Computed values

| compound | space group | theory | formation enthalpy [eV atom⁻¹] |
|---|---|---|---|
| Zr3HfC4 | P4/mmm | DFT-PBEsol | -0.95 |
| VTa2B6 | R-3m | DFT-PBE | -0.67 |